When hexagonal CuScSi (P6_3mc) is calculated with r²SCAN, the volume is 16 Å³ per atom.
When tetragonal cesium lead tribromide (P4/mbm) is calculated with r2SCAN+rVV10, the calculated minimum direct energy gap is 2.10 eV.
When monoclinic B6La2Ni5Os2 (C2/m) is calculated with GGA-PBE, the heat of formation is -0.3 eV atom⁻¹.
We ran r²SCAN on cubic Ir3W (Pm-3m) and found that its shear modulus G is 224 GPa and its elastic modulus (E) is 562 GPa.
When α-calcium borohydride (Fddd) is calculated with HSE, the calculated bandgap is 6.4 eV.
We ran r²SCAN on tetragonal Al2InNaS4 (P4/mcc) and found that its heat of formation is -1.2 eV atom⁻¹.
We ran r2SCANh on tetragonal AlN4SbZn2 (I-4) and found that its volume is 12 Å³ per atom.
We ran r²SCAN on hexagonal La7Ni3 (P6_3mc) and found that its heat of formation is -0.2 eV atom⁻¹.
We ran r²SCAN on monoclinic Na2O2STi (C2/c) and found that its heat of formation is -2.3 eV atom⁻¹.
When cubic Eu2IrRh (Fm-3m) is calculated with r²SCAN, the calculated bandgap is 0.0 eV.
When tetragonal BaLiMg (P4_122) is calculated with r²SCAN, the heat of formation is 0.0 eV atom⁻¹.
We ran r2SCAN+D4 on SOCl2·H2O (P21) and found that its volume is 17 Å³ per atom.
We ran r2SCAN+rVV10 on monoclinic BBr2H4Y (C2/m) and found that its calculated bandgap is 4.2 eV.
We ran GGA-PBE on orthorhombic LiOsRh2 (Imm2) and found that its bulk modulus is 198 GPa.
When cubic CoMn2Pt (Fm-3m) is calculated with r²SCAN, the heat of formation is -0.4 eV atom⁻¹.
When CsHf3TlBi4 (P6/mmm) (no spin) is calculated with r²SCAN, the shear modulus G is 3 GPa and the elastic modulus (E) is 10 GPa.